Calculated properties

gas-phase dissociative ionization e⁻ + SeH(OtBu) → SeH⁺ + OtBu + 2 e⁻
functional: PBE0-D3(BJ)//ωB97X-D3(BJ)
remark: not checked against measurements
0 K thermochemical limit for the reaction: 11.89 eV

gas-phase DEA reaction ReO3Cl + e⁻ → ReO2Cl + O⁻
functional: PBE0-D3(BJ)//ωB97X-D3(BJ)
remark: not checked against measurements
0 K thermochemical limit for the reaction: 4.57 eV

gas-phase dissociative electron attachment e⁻ + GaCl3(OMe2) → GaCl2(OMe2) + Cl⁻
functional: PBE0-D3(BJ)//ωB97X-D3(BJ)
remark: not checked against measurements
0 K thermochemical limit for the reaction: 0.84 eV

gas-phase dissociative electron attachment e⁻ + MgH(tBu) → Mg(tBu)⁻ + H
functional: B2GP-PLYP-D3(BJ)//ωB97X-D3(BJ)
remark: not checked against measurements
0 K thermochemical limit for the reaction: 1.83 eV

gas-phase dissociative ionization e⁻ + ZrCl3(StBu) → ZrCl2(StBu) + Cl⁺ + 2 e⁻
functional: ωB97M-V//ωB97X-D3(BJ)
remark: not checked against measurements
0 K thermochemical limit for the reaction: 17.94 eV

gas-phase reaction e + YO(OH) → Y(OH) + O⁺ + 2e
functional: CCSD(T)//ωB97X-D3(BJ)
remark: not checked against measurements
0 K thermochemical limit for the reaction: 19.47 eV

gas-phase ion-pair formation e⁻ + Hf(MeCp)Me → HfMe⁺ + MeCp⁻ + e⁻
functional: B2GP-PLYP-D3(BJ)//ωB97X-D3(BJ)
remark: not checked against measurements
0 K thermochemical limit for the reaction: 9.14 eV

gas-phase dissociative ionization e⁻ + CpH → Cp⁺ + H + 2 e⁻, parent molecule: cyclopentadiene
functional: PBE0-D3(BJ)//ωB97X-D3(BJ)
0 K thermochemical limit for the reaction: 11.56 eV